Simulation summary

The (001) face of Pt2Ta [Pnma] (t_film = 8.5 Å) was studied in mBEEF (remark: doubtful: it includes the strain energy of another functional's geometry), where its γ_surf equals 2.08 J m-2.
Within PBEsol, the V_Cs (q = 0) defect (site 3 of 3) in Pb2Cd2RbCs3 [Pm] (32-atom host supercell, chemical potentials taken from the elemental phases) is found to have an E_f of 1.08 eV.
The Ag_Pt defect (next to 4 Co and 8 Fe) in Pt3CoFe4 [C2/m] (site fraction 1/12) was studied in r2SCAN (remark: doubtful: the cells may differ in a second way, such as a distortion that only some of them made, so their differences needn't come from the stated change), where its DOS near EF (about ±0.4 eV) equals 0.566 states/eV per atom, its spin polarisation near the Fermi level equals -55.95 %, its cell spin magnetic moment equals 60.95 μ_B and its largest single-site spin moment (m_max) equals 3.282 μ_B.
A neutral C interstitial in ScVFe4 [F-43m] (24-atom cell) was studied in r2SCAN (remark: doubtful), where its DOS near EF (about ±0.4 eV) equals 0.675 states/eV per atom, its spin polarisation near the Fermi level equals -33.72 %, its cell spin magnetic moment equals 26.14 μ_B and its largest single-site spin moment (m_max) equals 2.653 μ_B.
A slab model of the (111) surface of Pb3Yb (~8 Å thick, outermost Pb replaced by In) was studied in HSE06 (remark: doubtful), where its WF equals 3.60 eV.
Within HSE06, I substituting for Te (site 5 of 6) in Cd3Zn5Te8 [Pmm2] (1 in 16) (remark: doubtful) is found to have a substitutional energy of 1.48 eV.
Within r2SCAN, the In_Cu defect in triclinic copper(II) tungstate [P-1] (site fraction 1/4) (remark: not the ground state) is found to have a cell spin magnetic moment of 2 μ_B and a largest single-site spin moment (m_max) of 0.547 μ_B.
The O_i (q = 0) defect in silicon (Si) [C2/m] (supercell size: 54 atoms) was studied in DD-r²SCANH, where its calculated largest eigenvalue gap in the neighborhood of the Fermi level equals 1.280 eV and its calculated energy gap between occupied and unoccupied states equals 1.280 eV. When undoped Si (diamond, Fd-3m) is measured, the band gap is 1.14 eV.